Simulation summary

We ran DFT-r2SCAN on the neutral titanium vacancy (3-fold site) in Ti7As2S2 in Imm2 (periodic cell with 33 atoms) and found that its average outward breathing displacement of the defect's nearest neighbours is -0.144 Å and its displacement d_max of the most displaced host atom is 0.169 Å. When Ti substituting for V in MgVO3 in Cmcm (1 in 6) is calculated with DFT-r2SCAN, the substitutional energy is -1.8 eV. We ran DFT-HSE06 on CuIn2AsSe2 in I-4m2 and found that its computed Eg^dir is 0.480 eV. We ran PET-OMAD-S (machine-learned potential) on the (001) surface plane of AgSbS2 (silver antimony sulfide) in P2/c (thickness t = 5.4 Å) and found that its E_surf is 0.2 J/m2. When the (010) surface of CsNa2H2F in Immm (4.6 Å film) is calculated with r²SCAN+rVV10, the IP is 4.4 eV. When the (10-10) surface plane of BaIrRh2In4 in R-3m (thickness t = 6.5 Å) is calculated with DFT-HSE06, the electronic density of states near the Fermi level (within about 0.2 eV) is 0.456 states/eV per atom. When the neutral rhodium vacancy in NbRhPtPd in I-4m2 (periodic cell with 32 atoms) is calculated with DFT-PBEsol, the electronic density of states near the Fermi level (within about 0.4 eV) is 0.688 states/eV per atom. We ran DFT-HSE06 on the (0001) surface of VMo4 in R-3m (17.9 Å film) and found that its electron work function is 3.9 eV. When Cd substituting for Cu in SrCuO2 in Cmcm (1 in 8) is calculated with DFT-HSE06 (remark: doubtful: this method may have relaxed the cell to another structure than the given one), the electronic density of states near the Fermi level (within about 0.4 eV) is 0.126 states/eV per atom. When the (110) surface of Zr4CN3 in P4/mmm (4.6 Å film) is calculated with rVV10 (remark: doubtful: it includes the strain energy of another functional's geometry), the E_surf is 1.7 J/m2. We ran N12 on the (10-10) surface plane of ZrPtSi in P-62m (thickness t = 9.5 Å) (remark: doubtful: it includes the strain energy of another functional's geometry) and found that its E_surf is 2.4 J/m2. We ran r²SCAN+rVV10 on the (001) surface plane of BiInO3 (bismuth indate) in Pnma (thickness t = 11.2 Å) and found that its IP is 5.2 eV.